Calculated properties

Compound  System  Theory  Remark  Result
clean wurtzite ZnO(10-10)  Cl atom (in Cl3Si; bonded to Si, and to Zn of the surface; Cl-Si 2.17 Å, Cl-surface Zn 2.42 Å) of the adsorbed product of the step Si2Cl6 → SiCl3* + SiCl3* (SiCl3 = trichlorosilyl), coverage 0.75 per nm²  PBEsol ΔSCF on r²SCAN+rVV10 geometries  its lab check passed, but had no case like this; the product may have lower forms  Cl 2p3/2 core-level binding energy (CLBE, from the surface's pre-adsorption vacuum level, aligned to one measured peak) 204.82 eV
DB_Si (back-bonded to 1 Ge + 1 O + 1 Si) in the near-interface region of SiO2/Si0.5Ge0.5(001) with Si0.5Ge0.5 strained in plane to Si  0.7 Å into the Si0.5Ge0.5 from interface 2, total charge 0, reaction: Si-H + H2O → Si-OH + H2  RPBE  one path at one site in one model; an end point may not be fully relaxed; not checked against measurements  forward activation energy 1.55 eV; energy of the transition state relative to the final state 1.37 eV; reaction energy 0.19 eV
surface reaction SiCl4_ad → SiCl3_ad + Cl_ad on Si-terminated TaSi2(10-12) in the presence of 15.7 coadsorbed F per nm²  1.53 nm² cell  harmonic transition-state theory on RPBE//rev-vdW-DF2  the layer has a lower arrangement that the search missed; the barrier may be far too high, as the path may not begin at the reactant's lowest pose; the surface itself rearranges; counts from the reactant's rearranged layer; the top may be too high, as its layer is in a higher form than the reactant's; the search may have missed a lower arrangement of the layer; may include a further rebuilding of the surface; may be too fast, as any rise to the separated fragments isn't counted  base-10 logarithm of the reaction probability per incident gas molecule at 300 °C, if not blocked by the layer -32.2
elementary step Si2Cl6* → SiCl2SiCl3* + Cl* on the Ni/Si-terminated NiSi(111) surface precovered by 1.9 Me-amd nm⁻²  1.54 nm² cell, Me-amd: N,N'-dimethylacetamidinate  RPBE//rev-vdW-DF2  the search may have missed a lower arrangement of the layer; the clean surface's cell may differ in width  TS energy shift, covered minus clean surface, gas-referenced 0.22 eV